The (100) surface of Cd4HgTe5 in Imm2 (9.4 Å film) was studied in GGA-PBE, where its valence band maximum below the vacuum level equals 5.23 eV.